First-principles data

| formula | case | functional | remark | result |
|---|---|---|---|---|
| BBr₃(ads) → BBr₂(ads) + Br(ads) on the Mo(111) surface | - | optB88-vdW//rev-vdW-DF2 | not checked against measurements | ΔE_rxn (species adsorbed separately) -0.73 eV |
| surface-fluorinated β-Ga₂O₃(010), 11.6 F nm⁻² | ligand transfer F* + SiCl2(CH3)2 → Cl* + SiFCl(CH3)2, which hands Cl to a top Ga atom (originally bonded to 3 F and 2 O), lateral cell area of 1.37 nm² | RPBE//r2SCAN+rVV10 | not checked against measurements; the ligand ends on another atom; the surface is metastable, as it has a lower form | E(separated products) − E(most strongly bound state found) -0.14 eV |